Q: What does DFT (r2SCAN) give for ZnWO4 [P21/c]?
A: The occupation n_3d per Zn atom is 9.9, the occupied Zn 3d band centre relative to the VBM is -4.49 eV, the occupation n_5d per W atom is 3.0, the occupied W 5d band centre relative to the VBM is -4.87 eV, the occupation n_2p per O atom is 5.0 and the occupied O 2p band centre relative to the VBM is -3.13 eV.